Crystal & Space group & Method & Remark & Formation energy referenced to the Amm2 phases of MgZn$_3$O$_4$ and MgCd$_3$O$_4$ [meV atom⁻¹] \\
\hline
Cd$_2$ZnMgO$_4$ & #38 & PBE & doubtful: it includes the strain energy of another functional's geometry & 3.973 \\
MgZn2CdO4 & Pm & PBE & doubtful: it includes the strain energy of another functional's geometry & 23.75 \\